Calculated properties

formula	space group	method	absorption of a small sphere in water (400 to 700 nm) [μm²/μm³]	absorption of a small sphere in water (700 to 1350 nm) [μm²/μm³]
SrTiPd2	P4/mmm, tetragonal	r2SCAN	23	4.7